binary-encounter-Bethe (BEB) theory on Hartree-Fock orbitals with an ωB97M-V threshold gives gaseous SnMe3Et (name: ethyltrimethyltin) (remark: not checked against measurements) a total electron-impact ionization cross section at 10 eV of 0.151 Å², a total electron-impact ionization cross section at 12 eV of 0.900 Å², a total electron-impact ionization cross section at 15 eV of 2.46 Å², a total electron-impact ionization cross section at 20 eV of 6.94 Å², a total electron-impact ionization cross section at 30 eV of 13.1 Å² and a total electron-impact ionization cross section at 50 eV of 17.8 Å².
transition-state theory on RPBE predicts that an isolated Cu adatom at the A step of stepped Ni(111) (square microfacet) (remark: the same calculation in r2SCAN+rVV10 missed its lab check on barriers) has a rate per path of hopping along the step's foot (25 °C) of 2.8e+07 s⁻¹, a rate per path of hopping along the step's foot (100 °C) of 3e+08 s⁻¹, a rate per path of hopping along the step's foot (250 °C) of 4.4e+09 s⁻¹ and a rate per path of hopping along the step's foot (400 °C) of 2e+10 s⁻¹.